DFT results

1. free-standing (101) slab of tetragonal (P42/nmc) HfO2 with 5 cation layers, indexed with a = 3.6 Å, b = 3.6 Å, c = 5.2 Å, slab cell relaxed in plane, per-area values normalized to the as-cut area, no adsorbates: one-shot HSE06 on r2SCAN+rVV10 orbitals and geometries (remark: not checked against measurements; the film left that phase as it relaxed, and what it became depends on the search; the k-mesh can miss a band edge) ionisation energy (mean of both faces) 7.92 eV, electron affinity (mean of both faces) 1.90 eV, calculated band gap (counting any surface states) 6.01 eV
2. substrate-free Hf0.5Zr0.5O2 film 5 cation layers thick, cut parallel to the (111) plane of the non-polar Pbcn crystal, indices for lattice parameters 4.9, 5.7 and 5.2 Å, cation planes alternately Hf and Zr, ε_biaxial = +1.5%, pristine surfaces: r2SCAN+rVV10 (remark: the same calculation in HSE06 missed its lab check; the k-mesh can miss a band edge) ionisation energy (from the bulk band edge, face with the higher vacuum level) 7.68 eV, ionisation energy (from the bulk band edge, face with the lower vacuum level) 7.57 eV
3. a free-standing (111) film of 5 cation layers cut from polar orthorhombic (Pca21) ZrO2, polar axis c, with 3 NH3 taken up on each face per 46 Å² cell: one-shot HSE06 on r2SCAN+rVV10 orbitals and geometries (remark: not checked against measurements; sensitive to the arrangement of H; the k-mesh can miss a band edge) ionisation energy (polarization's positive face) 3.88 eV, ionisation energy (polarization's negative face) 5.19 eV
4. a free-standing (112) film of 4 cation layers cut from anatase (I41/amd) TiO2, bare: HSE06 on r2SCAN+rVV10 geometries (remark: this method missed its lab check; the k-mesh can miss a band edge) ionisation energy (from the bulk band edge, mean of both faces) 8.93 eV
5. free-standing θ-Al2O3(001) slab (C2/m) with 6 cation layers, hkl relative to a 11.8 Å × 2.9 Å × 5.6 Å cell, unpassivated: r2SCAN+rVV10 (remark: not checked against measurements; it may have no barrier to the lower form; only metastable; the k-mesh can miss a band edge) ionisation energy (mean of both faces) 6.83 eV, electron affinity (mean of both faces) 3.53 eV, calculated band gap (counting any surface states) 3.30 eV
6. free-standing β-Ga2O3 (001) slab (C2/m phase) with 6 cation layers, indices based on a 12.2 × 3.0 × 5.8 Å unit cell, 2×1 supercell, coverage of 2 HF per 37 Å² on each side: one-shot HSE06 on r2SCAN+rVV10 orbitals and geometries (remark: not checked against measurements; sensitive to the arrangement of H; the k-mesh can miss a band edge) ionisation energy (mean of both faces) 9.45 eV, electron affinity (mean of both faces) 5.00 eV, calculated band gap (counting any surface states) 4.45 eV
7. a free-standing (100) film of 8 cation layers cut from rock salt (Fm-3m) MgO, 2×2 cell, with 1 × (O replaced by 2 F) on each face per 35 Å² cell: one-shot HSE06 on r2SCAN+rVV10 orbitals and geometries (remark: not checked against measurements; the k-mesh can miss a band edge) ionisation energy (mean of both faces) 7.83 eV, electron affinity (mean of both faces) 2.15 eV, calculated band gap (counting any surface states) 5.69 eV